DFT results

| compound | space group | system | functional | calculated band gap [eV] | measured |
|---|---|---|---|---|---|
| ZnHgMgTe₃ | Imm2 | - | GLLB-SC | 1.36 | - |
| NbTaS₅ | Pm | - | HSE | 0.00 | - |
| VSb₃N₅ | Cm | - | r²SCAN | 0.00 | - |
| PbPdF₆ | R-3m | - | r²SCANh | 2.77 | - |
| LiRb₂SbF₆ | Fm-3m | - | r²SCAN | 4.60 | - |
| ordered ZnS₀.₄Se₀.₄Te₀.₂ | R3m | - | GGA-PBEsol | 0.00 | - |
| Hf5Sb4 | I4/m | - | HSE | 0.00 | - |
| TiIrRhAl | I-4m2 | - | GGA-PBEsol | 0.00 | - |
| C6H16Al2Cl4N2 | P-1 | at 0.5 GPa | DSH | 9.26 | - |
| In₃ZnCo₄ | P4/mmm | - | GGA-PBEsol | 0.00 | - |
| Cu2InBi | Pmm2 | - | GGA-PBEsol | 0.00 | - |
| AlGa₂B₂As₅ | Cm | - | TPSS | 0.56 | - |
| bcc elemental silver | - | +3.6% uniaxial strain parallel to [001] | OFR2 | 0.00 | unstrained Ag (Fm-3m): band gap 0 eV (a metal, no gap) |
| Cr₂NpGe₂ | I4/mmm | - | HSE | 0.00 | - |
| Mg3HgZn2S6 | P1 | Cm order with 40% unlike pairs | HSE | 2.94 | - |
| orthorhombic SnWO₄ | - | - | HSE | 2.17 | band gap 1.7 eV (α, orthorhombic) |